{"formula": "La2CF", "sg": "R-3m", "xc": "phonons alone in r2SCAN, at 300 K", "mean free path of electrons at 300 K [nm]": 5.5}
{"formula": "B2SO6", "sg": "C2", "xc": "r2SCAN+rVV10", "lowest optical vibration [cm⁻¹]": 41, "highest vibration at Γ, with the longitudinal shift [cm⁻¹]": 1581, "total width of the hyperbolic ranges [cm⁻¹]": 663, "lowest polar vibration [cm⁻¹]": 543}
{"formula": "antiperovskite Sc3InB", "sg": "Pm-3m", "case": "compare: mixture", "xc": "BEEF-vdW against the same mixture", "energy in BEEF-vdW above the mixture of its competing phases [meV per atom]": 93}
{"formula": "Zn3Al", "sg": "Pm-3m", "xc": "DFT-r2SCAN", "volume [Å³/atom]": 14.9}
{"formula": "MgNi2Be2", "sg": "I4/mmm", "xc": "DFT-r2SCAN", "density [g/cm³]": 4.56, "energy above competing phases [meV/atom]": 357, "cohesive energy [eV/atom]": 3.73, "states at Fermi level [per eV per atom]": 0.42}
{"formula": "Cs3TlF6", "sg": "Fm-3m", "xc": "DFT-r2SCAN", "formation energy [eV/atom]": -2.62}
{"formula": "1111-type CaFeAsH", "xc": "DFT-r2SCAN", "density [g/cm³]": 4.50, "energy above competing phases [meV/atom]": -16, "cohesive energy [eV/atom]": 3.69}
{"formula": "beta-In2Se3", "xc": "DFT-HSE06", "calculated least direct gap [eV]": 1.01, "experimental value": "smallest direct gap = 1.16 eV (β, in the basal plane, 300 K, optical absorption)"}
{"formula": "Y2O2IBr", "sg": "P4mm", "xc": "r2SCAN+rVV10", "formation energy [eV/atom]": -3.15}
{"formula": "Cu6TaVSe8", "sg": "P-4m2", "xc": "DFT-r2SCAN", "mean lattice thermal conductivity with one isotope of each element at 300 K by the Boltzmann equation in r2SCAN [W/(m K)]": 5.38, "share of the heat-carrying phonons' scattering that is by four-phonon collisions at 300 K by the Boltzmann equation in r2SCAN [%]": 10}
{"formula": "Li2CN2", "sg": "I4/mmm", "xc": "DFT-r2SCAN", "formation energy [eV/atom]": -0.71}
{"formula": "Ra2ZnN2", "sg": "I4/mmm", "xc": "DFT-HSE06", "assured density-of-states mass of the electrons in HSE06 [mₑ]": 0.27, "complexity factor of the holes in HSE06": 3.3, "density-of-states mass of the holes in HSE06 [mₑ]": 1.78, "hole mass in HSE06, in the lightest direction [mₑ]": 0.56, "hole mass in HSE06, in the heaviest direction [mₑ]": 7.94, "least vertical distance from the holes' band to the next, near its edge, in HSE06 [eV]": 0.37}